When Ba3Se2Te in P-3m1, No. 164 is calculated with N12, the hole mass (harmonic mean over directions) is 0.526 m_e, the shear modulus (Hill average) is 19.90 GPa, the Young's modulus (Hill average) is 50.05 GPa, the elastic constant C11 is 59.07 GPa and the elastic constant C12 is 19.08 GPa.

We ran r²SCAN on Ag2F6Te in P-31m, No. 162 (remark: doubtful: it relaxed to a cell whose proportions differ from the given one's by over 8%) and found that its hole mass (harmonic mean over directions) is 0.996 m_e.

We ran WC on BaPdO3 in C2/m (remark: doubtful) and found that its hole mass (harmonic mean over directions) is 2.204 m_e.

We ran DFT-LDA on ClPSe in P2_1/m, No. 11 and found that its hole mass (harmonic mean over directions) is 0.948 m_e, its shear modulus (Hill average) is 16.51 GPa, its Young's modulus (Hill average) is 42.66 GPa and its Poisson's ratio (Hill average) is 0.292.

We ran DFT-LDA on Ba2BiBrCa2Te2 in I4/mmm, No. 139 and found that its hole mass (harmonic mean over directions) is 0.299 m_e.

We ran GGA-PBEsol on chromium gallium vanadium oxide (CrGaV2O8) in C2/m, No. 12 (remark: doubtful) and found that its hole mass (harmonic mean over directions) is 3.771 m_e.

We ran GGA-PBEsol on LaTaN2O in Fmm2 and found that its hole mass (harmonic mean over directions) is 2.616 m_e.

When Cd2HgMgSSe3 in Pm, No. 6 is calculated with r²SCAN, the hole mass (harmonic mean over directions) is 0.310 m_e, the highest zone-centre vibration of the computed cell is 315.6 cm⁻¹ and the energy of mixing from Cd3MgSSe3 and Hg3MgSSe3 in the Pm structure is 2.993 meV/atom.

When ZnTiTeO6 in P312 is calculated with mTASK (remark: doubtful), the hole mass (harmonic mean over directions) is 2.073 m_e.

When Pb2S3SeSn2 in Cm, No. 8 is calculated with r²SCAN (remark: doubtful), the hole mass (harmonic mean over directions) is 0.230 m_e.

We ran MS1 on AgScPbO4 in I-4 and found that its hole mass (harmonic mean over directions) is 3.592 m_e.

We ran rVV10 on PoCl in C2/m (remark: doubtful: the gap is so narrow that the bands may be inverted) and found that its hole mass (harmonic mean over directions) is 0.820 m_e.

When magnesium gold gallium selenide (Mg2AuGaSe4) in I-42m, No. 121 is calculated with r²SCAN (remark: doubtful), the hole mass (harmonic mean over directions) is 0.566 m_e.

We ran GGA-PBEsol on Ga2SSe2 in Cm, No. 8 and found that its hole mass (harmonic mean over directions) is 0.757 m_e, its shear modulus (Hill average) is 21.16 GPa, its Young's modulus (Hill average) is 52.28 GPa, its Poisson's ratio (Hill average) is 0.236 and its longitudinal speed of sound in a polycrystal is 3.610 km/s.

When strontium zirconium titanium nitride (Sr2ZrTiN4) in P4mm, No. 99 is calculated with r²SCAN, the hole mass (harmonic mean over directions) is 0.574 m_e.

We ran r²SCAN on Al8As7Sb in P-4m2, No. 115 (remark: doubtful) and found that its hole mass (harmonic mean over directions) is 0.276 m_e.

We ran rVV10 on BrCl5Hg4I2 in Fmm2, No. 42 (remark: doubtful) and found that its hole mass (harmonic mean over directions) is 0.607 m_e.

When potassium magnesium zinc selenide (K2MgZn2Se4) in C2/m, No. 12 is calculated with DFT-LDA, the hole mass (harmonic mean over directions) is 0.830 m_e.

We ran DFT-LDA on CaIInO2 in C2/m, No. 12 and found that its hole mass (harmonic mean over directions) is 0.882 m_e, its shear modulus (Hill average) is 21.24 GPa, its Young's modulus (Hill average) is 57.25 GPa, its Poisson's ratio (Hill average) is 0.348 and its longitudinal speed of sound in a polycrystal is 4.150 km/s.

We ran LDA (VWN) on lithium cadmium bismuth fluoride (LiCdBiF6) in P3, No. 143 and found that its hole mass (harmonic mean over directions) is 1.664 m_e.

When GeNaP in P6_3mc, No. 186 is calculated with M11-L, the hole mass (harmonic mean over directions) is 0.451 m_e.

When calcium mercury zinc sulfide (CaHg2Zn2S5) in R3m, No. 160 is calculated with GGA-PBEsol, the hole mass (harmonic mean over directions) is 0.306 m_e.

When MgCa2F6 in P-31m is calculated with rMS-RPBEl, the hole mass (harmonic mean over directions) is 2.490 m_e.

We ran GGA-PBEsol on InAl6Sb7 in R3m and found that its hole mass (harmonic mean over directions) is 0.194 m_e, its shear modulus (Hill average) is 27.61 GPa, its Young's modulus (Hill average) is 70.39 GPa, its elastic constant C11 is 93.67 GPa and its elastic constant C12 is 33.71 GPa.

When cadmium zinc selenide (Cd4ZnSe5) in I-4m2, No. 119 is calculated with TASK, the hole mass (harmonic mean over directions) is 0.350 m_e.

When CaGeSe2 in Pm, No. 6 is calculated with SCAN+rVV10 (remark: doubtful), the hole mass (harmonic mean over directions) is 0.180 m_e.

We ran r²SCAN+D3(BJ) on gold copper gallium selenide (AuCuGa2Se4) in I-4, No. 82 (remark: doubtful: the gap is so narrow that the bands may be inverted) and found that its hole mass (harmonic mean over directions) is 0.110 m_e.

We ran r²SCAN on aluminum scandium indium nitride (AlSc2In3N6) in P3m1, No. 156 (remark: doubtful) and found that its hole mass (harmonic mean over directions) is 0.581 m_e.

When the Li-Sc-Au-Al compound LiScAuAl in F-43m, No. 216 is calculated with DFT-LDA, the hole mass (harmonic mean over directions) is 0.440 m_e.

We ran DFT-LDA on HfSi3C4 in P-4m2 (remark: doubtful) and found that its hole mass (harmonic mean over directions) is 0.741 m_e.

We ran GGA-PBEsol on RbK2LaI6 in R3 (remark: doubtful) and found that its hole mass (harmonic mean over directions) is 1.134 m_e.

When BCu2InTe4 in I-4, No. 82 is calculated with r²SCAN, the hole mass (harmonic mean over directions) is 0.203 m_e and the highest zone-centre vibration of the computed cell is 469.0 cm⁻¹.